First-principles data

Q: What does r2SCAN give for ordered CaZr$_{0.5}$Ti$_{0.5}$GeO$_5$ (space group P-1)?
A: The distance to the next valence band is 0.11 eV.

Q: What does r2SCAN give for Ba$_3$SeO$_6$ (space group R-3)?
A: The distance to the next valence band is 0.02 eV.

Q: What does r2SCAN give for La$_5$B$_4$N$_9$ (space group Pbcm)?
A: The distance to the next valence band is 0.00 eV.

Task: estimate the r2SCAN+rVV10 result for Rb6H2ICl3 (space group C2/m).
Answer: distance to the next valence band 0.00 eV

Q: What does r2SCAN+rVV10 give for NdK$_3$As$_2$S$_8$ (space group C2/c)?
A: The distance to the next valence band is 0.16 eV.

Q: What does r2SCAN+rVV10 give for ordered Cd$_{0.5}$Zn$_{0.5}$Te$_{0.5}$Se$_{0.5}$ (space group I2$_1$2$_1$2$_1$)?
A: The distance to the next valence band is 0.00 eV.

Task: estimate the r2SCAN+rVV10 result for ordered K$_{0.75}$Na$_{0.25}$Te (space group Immm).
Answer: distance to the next valence band 0.05 eV

Q: What does r2SCAN+rVV10 give for Zn$_3$Te$_2$Se (space group Cc)?
A: The distance to the next valence band is 0.00 eV.

Task: estimate the r2SCAN result for ScBiAg$_2$Se$_4$ (space group P2/m).
Answer: distance to the next valence band 0.60 eV

Task: estimate the r2SCAN+rVV10 result for Y$_3$SmLi$_4$Te$_8$ (space group R-3m).
Answer: distance to the next valence band 0.00 eV

Q: What does r2SCAN give for wurtzite-stannite ZnCu$_2$GeS$_4$ (space group Pmn2$_1$)?
A: The distance to the next valence band is 0.11 eV.

Task: estimate the r2SCAN+rVV10 result for UNd$_2$Sr$_3$As$_6$ (space group C2/m).
Answer: distance to the next valence band 0.16 eV

Q: What does r2SCAN+rVV10 give for C$_{26}$H$_{10}$N$_4$S$_4$ (space group P-1)?
A: The distance to the next valence band is 0.29 eV.

Q: What does r2SCAN+rVV10 give for Tl2MgCl3F (space group Immm)?
A: The distance to the next valence band is 0.13 eV.

Task: estimate the r2SCAN+rVV10 result for C$_{10}$H$_8$N$_2$O (space group P-1).
Answer: distance to the next valence band 0.23 eV

Q: What does r2SCAN+rVV10 give for RbCsAsH (space group Cm)?
A: The distance to the next valence band is 0.50 eV.